Computed values

Crystal, Symmetry, System, Functional, Remark, Result
Mg₂Pt₃O₈, No. 12, "Cl_O defect, site 4i at 0.4 0 0.63", HSE06, -, charge-state transition level (1+/0) referenced to the VBM 2.19 eV; charge-state transition level (1+/0) under the CBM 0.85 eV
LiNbO3-type zinc metatitanate, -, v_O defect, r2SCAN with HSE06 band edges, -, charge-state transition level (2+/0) referenced to the VBM 3.26 eV; charge-state transition level (2+/0) under the CBM 1.31 eV; charge-state transition level (0/1-) referenced to the VBM 4.38 eV; charge-state transition level (0/1-) under the CBM 0.18 eV
CuAlTe2, I-42d, V on Cu's site, HSE06, -, charge-state transition level (1+/0) referenced to the VBM 1.20 eV; charge-state transition level (1+/0) under the CBM 1.06 eV
ZnP4, P41212, "Ge on P's site, site 8b at 0.07 0.68 0.8", r2SCAN with HSE06 band edges, -, charge-state transition level (0/1-) referenced to the VBM 0.01 eV; charge-state transition level (0/1-) under the CBM 1.54 eV
MgZn₂N₂, No. 164, Al_Zn defect, DD-RSH-CAM, -, charge-state transition level (1+/0) referenced to the VBM 1.62 eV; charge-state transition level (1+/0) under the CBM 0.00 eV
ordered GaSb₀.₂₅As₀.₇₅, No. 215, Si_Ga defect, HSE06, -, charge-state transition level (1+/0) referenced to the VBM 0.84 eV; charge-state transition level (1+/0) under the CBM 0.00 eV
Ba2BiInS5, Cmc21, Bi vacancy, r2SCAN+rVV10 with HSE06 band edges, further charges may be stable, charge-state transition level (3+/1+) referenced to the VBM 0.33 eV; charge-state transition level (3+/1+) under the CBM 1.94 eV; charge-state transition level (1+/3-) referenced to the VBM 1.03 eV; charge-state transition level (1+/3-) under the CBM 1.24 eV
Li₅ReO₆, No. 12, Liᵢ defect, r2SCAN with HSE06 band edges, further charges may be stable, charge-state transition level (1+/0) referenced to the VBM 2.75 eV; charge-state transition level (1+/0) under the CBM 0.85 eV
LaBi₃Te₆, No. 11, "N_Te defect, site 2e at 0.97 0.25 0.11", r2SCAN+rVV10 with HSE06 band edges, -, charge-state transition level (0/1-) referenced to the VBM 0.01 eV; charge-state transition level (0/1-) under the CBM 1.12 eV
bismuth orthoborate, No. 14, "C_O defect, site 4e at 0.43 0.61 0.33", HSE06, -, charge-state transition level (3+/2+) referenced to the VBM 1.12 eV; charge-state transition level (3+/2+) under the CBM 3.31 eV; charge-state transition level (2+/1+) referenced to the VBM 1.79 eV; charge-state transition level (2+/1+) under the CBM 2.63 eV; charge-state transition level (1+/0) referenced to the VBM 1.96 eV; charge-state transition level (1+/0) under the CBM 2.46 eV
TiFeRuSi, No. 216, P_Si defect, r2SCAN with HSE06 band edges, -, charge-state transition level (1+/0) referenced to the VBM 1.37 eV; charge-state transition level (1+/0) under the CBM 0.00 eV
BiInS3, P21/m, Bi vacancy, HSE06, -, charge-state transition level (2+/1+) referenced to the VBM 0.20 eV; charge-state transition level (2+/1+) under the CBM 1.77 eV; charge-state transition level (1+/1-) referenced to the VBM 1.10 eV; charge-state transition level (1+/1-) under the CBM 0.87 eV; charge-state transition level (1-/3-) referenced to the VBM 1.17 eV; charge-state transition level (1-/3-) under the CBM 0.80 eV
CaAu₂O₄, No. 88, N_O defect, r2SCAN with HSE06 band edges, -, charge-state transition level (1+/0) referenced to the VBM 0.50 eV; charge-state transition level (1+/0) under the CBM 2.85 eV; charge-state transition level (0/1-) referenced to the VBM 2.56 eV; charge-state transition level (0/1-) under the CBM 0.79 eV
Ag₂SnSeS₂, No. 36, v_Se defect, r2SCAN+rVV10 with HSE06 band edges, further charges may be stable, charge-state transition level (0/1-) referenced to the VBM 0.83 eV; charge-state transition level (0/1-) under the CBM 0.21 eV
AlSiP, No. 156, "Se_P defect, site 1b at 1/3 2/3 0.09", HSE06, -, charge-state transition level (1+/0) referenced to the VBM 1.61 eV; charge-state transition level (1+/0) under the CBM 0.04 eV
calcium indium oxide, No. 227, Hᵢ defect, HSE06, -, charge-state transition level (1+/0) referenced to the VBM 3.51 eV; charge-state transition level (1+/0) under the CBM 0.05 eV
Mg₃WN₄, No. 31, Wᵢ defect, r2SCAN with HSE06 band edges, -, charge-state transition level (2+/1+) referenced to the VBM 2.68 eV; charge-state transition level (2+/1+) under the CBM 2.15 eV; charge-state transition level (1+/0) referenced to the VBM 3.34 eV; charge-state transition level (1+/0) under the CBM 1.49 eV; charge-state transition level (0/1-) referenced to the VBM 3.65 eV; charge-state transition level (0/1-) under the CBM 1.17 eV
Cd2SnGeP4, I-4, Ge vacancy, r2SCAN with HSE06 band edges, -, charge-state transition level (2+/0) referenced to the VBM 0.26 eV; charge-state transition level (2+/0) under the CBM 1.14 eV
bixbyite diindium trioxide, -, v_O–N_O complex, PBE0, the host may rearrange around N_O–v_O(+4), charge-state transition level (4+/1+) referenced to the VBM 1.35 eV
AgAl₃As₂Te₂, No. 115, v_As defect, HSE06, further charges may be stable, charge-state transition level (1+/1-) referenced to the VBM 0.39 eV; charge-state transition level (1+/1-) under the CBM 1.14 eV
ordered Ge₀.₁₈₇₅Si₀.₈₁₂₅, No. 1, "As_Ge defect, site 1a at 0.87 0.55 0.73", HSE06, further charges may be stable, charge-state transition level (1+/0) referenced to the VBM 1.08 eV; charge-state transition level (1+/0) under the CBM 0.03 eV
Ba₂HfO₄, No. 139, Baᵢ defect, HSE06, further charges may be stable, charge-state transition level (2+/1+) referenced to the VBM 4.46 eV; charge-state transition level (2+/1+) under the CBM 0.39 eV; charge-state transition level (1+/0) referenced to the VBM 4.58 eV; charge-state transition level (1+/0) under the CBM 0.27 eV
CuAu-ordered Ga₀.₅Al₀.₅As, No. 115, v_Ga defect, r2SCAN with HSE06 band edges, further charges may be stable, charge-state transition level (1+/1-) referenced to the VBM 0.58 eV; charge-state transition level (1+/1-) under the CBM 1.27 eV; charge-state transition level (1-/2-) referenced to the VBM 0.60 eV; charge-state transition level (1-/2-) under the CBM 1.25 eV; charge-state transition level (2-/3-) referenced to the VBM 1.16 eV; charge-state transition level (2-/3-) under the CBM 0.68 eV
InAlO₃, No. 194, Oᵢ defect, HSE06, further charges may be stable, charge-state transition level (0/2-) referenced to the VBM 2.63 eV; charge-state transition level (0/2-) under the CBM 1.42 eV